Simulation summary

optPBE-vdW gives WMoIrPt (Pmmm) (remark: without LO-TO splitting) a highest-frequency Γ mode without LO–TO splitting of 179 cm^-1.